DFT results

Compound; Case; Theory; Remark; Result
reaction Rh(Me-amd)(CO)2* → Rh(CH3NC(CH3)NCH2)(CO)2* + H* on Rh(111) precovered with 10.2 O per nm²; 1.57 nm² cell, Me-amd: N,N'-dimethylacetamidinate; harmonic transition-state theory on r²SCAN+rVV10//rev-vdW-DF2; "the same calculation in rev-vdW-DF2 missed its lab check on clean surfaces' barriers; the slab's lower magnetic state isn't used; may be too fast, as any rise to the separated fragments isn't counted"; "log10 of the forward rate constant in s⁻¹ (200 °C) 3.7; log10 of the forward rate constant in s⁻¹ (300 °C) 5.6; log10 of the forward rate constant in s⁻¹ (400 °C) 7.0"
the reaction CH3OH* → CH3* + OH* on Ir(211) precovered with 1.6 (Cp) per nm²; 1.82 nm² cell; harmonic transition-state theory on rev-vdW-DF2; this method missed its lab check on clean surfaces' barriers; "log10 of the forward rate constant in s⁻¹ (200 °C) -2.0; log10 of the forward rate constant in s⁻¹ (300 °C) 0.6; log10 of the forward rate constant in s⁻¹ (400 °C) 2.4; log10 of the backward rate constant in s⁻¹ (300 °C, per site at unit coverages) -9.7; log10 of the reaction probability per collision from the gas (300 °C, if the layer doesn't block it) -9.4"
reaction Mo(PhEt)2* → Mo(cyclo[C(CHCH3)CHCHCHCHCH])(PhEt)* + H* on Mo(110) precovered with 4.6 NH per nm²; 1.75 nm² cell, PhEt: ethylbenzene; harmonic transition-state theory on r²SCAN+rVV10//rev-vdW-DF2; "the same calculation in rev-vdW-DF2 missed its lab check on clean surfaces' barriers; the barrier may be far too high, as the path may not begin at the reactant's lowest pose; may be too fast, as any rise to the separated fragments isn't counted"; "log10 of the forward rate constant in s⁻¹ (200 °C) 10.6; log10 of the forward rate constant in s⁻¹ (300 °C) 11.1; log10 of the forward rate constant in s⁻¹ (400 °C) 11.5"
reaction Ru(acac)3* → Ru(acac)2* + acac* on Al-terminated RuAl(100) precovered with 2.5 CH3 per nm²; 1.61 nm² cell, acac: acetylacetonate; harmonic transition-state theory on rev-vdW-DF2; "this method missed its lab check on clean surfaces' barriers; DFT didn't follow the whole path; may be too fast, as any rise to the separated fragments isn't counted"; "log10 of the forward rate constant in s⁻¹ (200 °C) 10.8; log10 of the forward rate constant in s⁻¹ (300 °C) 11.1; log10 of the forward rate constant in s⁻¹ (400 °C) 11.3"
elementary step cyclo[CH2CH2CH2CH2CHCH]* → cyclo[CH2CH2CH2CHCHCH]* + H* on the Pt(111) surface; -; harmonic transition-state theory on r²SCAN+rVV10//rev-vdW-DF2; the same calculation in rev-vdW-DF2 missed its lab check on barriers; "log10 of the forward rate constant in s⁻¹ (200 °C) 8.5; log10 of the forward rate constant in s⁻¹ (300 °C) 9.2; log10 of the forward rate constant in s⁻¹ (400 °C) 9.7; log10 of the backward rate constant in s⁻¹ (300 °C, per site at unit coverages) 4.0; log10 of the reaction probability per collision from the gas (300 °C) 0.0"
reaction Ru(acac)2(CO)2* → Ru(acac)2(CO)* + CO* on Ru(0001) precovered with 5.0 CH3 per nm²; 1.59 nm² cell, acac: acetylacetonate; harmonic transition-state theory on optB88-vdW//rev-vdW-DF2; "the same calculation in rev-vdW-DF2 missed its lab check on clean surfaces' barriers; may be too fast, as any rise to the separated fragments isn't counted"; "log10 of the forward rate constant in s⁻¹ (200 °C) 10.2; log10 of the forward rate constant in s⁻¹ (300 °C) 10.7; log10 of the forward rate constant in s⁻¹ (400 °C) 11.0"
the reaction CH4* → CH3* + H* on Al/Co-terminated CoAl(110) precovered with 4.4 AlCl per nm²; 0.91 nm² cell; harmonic transition-state theory on rev-vdW-DF2; "this method missed its lab check on clean surfaces' barriers; the program warned about an electronic state"; "log10 of the forward rate constant in s⁻¹ (200 °C) 5.4; log10 of the forward rate constant in s⁻¹ (300 °C) 6.3; log10 of the forward rate constant in s⁻¹ (400 °C) 6.9"
SiCl3* → SiCl2* + Cl* on Ru/Si-terminated CsCl-type RuSi(110) with 14.4 Si/nm² preadsorbed; simulation cell of 0.97 nm² in the surface plane; harmonic transition-state theory on RPBE//rev-vdW-DF2; -; "log10 of the forward rate constant in s⁻¹ (200 °C) 3.5; log10 of the forward rate constant in s⁻¹ (300 °C) 5.1; log10 of the forward rate constant in s⁻¹ (400 °C) 6.2"
reaction Si3H8* → SiH3SiH2* + SiH3* on Si-terminated IrSi(011) (axes b < a < c) precovered with 5.1 F per nm²; simulation cell of 1.57 nm² in the surface plane; harmonic transition-state theory on r²SCAN+rVV10//rev-vdW-DF2; "the same calculation in rev-vdW-DF2 missed its lab check on clean surfaces' barriers; an adsorbed state may be short-lived; it may split as it lands; the surface itself rearranges; only an estimate, as no saddle converged; further bonds break past the saddle"; "log10 of the forward rate constant in s⁻¹ (200 °C) 10.4; log10 of the forward rate constant in s⁻¹ (300 °C) 10.6; log10 of the forward rate constant in s⁻¹ (400 °C) 10.7"
reaction SiH2CH3* → CH3* + SiH2* on Si/Ti-terminated C54-TiSi2(131) (axes a < b < c); -; harmonic transition-state theory on RPBE//rev-vdW-DF2; the saddle has no imaginary mode on a rigid slab; "log10 of the forward rate constant in s⁻¹ (200 °C) 6.6; log10 of the forward rate constant in s⁻¹ (300 °C) 7.7; log10 of the forward rate constant in s⁻¹ (400 °C) 8.4; log10 of the backward rate constant in s⁻¹ (300 °C, per site at unit coverages) 10.1"
splitting of chemisorbed CH3CHCHC(CH3)O into adsorbed CH3CCHC(CH3)O and a hydrogen adatom on Al-terminated Ni2Al3(10-11); -; harmonic transition-state theory on optB88-vdW//rev-vdW-DF2; the same calculation in rev-vdW-DF2 missed its lab check on barriers; "log10 of the forward rate constant in s⁻¹ (200 °C) -1.6; log10 of the forward rate constant in s⁻¹ (300 °C) 0.9; log10 of the forward rate constant in s⁻¹ (400 °C) 2.7; log10 of the backward rate constant in s⁻¹ (300 °C, per site at unit coverages) 3.1; log10 of the reaction probability per collision from the gas (300 °C) 0.0"
TaBr* decomposition into Ta* and Br* on the Al-terminated (110) surface of Al3Ta precovered with 9.3 C atoms per nm²; simulation cell of 1.4 nm² in the surface plane; harmonic transition-state theory on rev-vdW-DF2; "this method missed its lab check on clean surfaces' barriers; the surface itself rearranges; an adsorbed state may be short-lived; the layer has a lower arrangement that the search missed; the search may have missed a lower arrangement of the layer; may include a further rebuilding of the surface"; "log10 of the forward rate constant in s⁻¹ (200 °C) -2.9; log10 of the forward rate constant in s⁻¹ (300 °C) -0.2; log10 of the forward rate constant in s⁻¹ (400 °C) 1.6"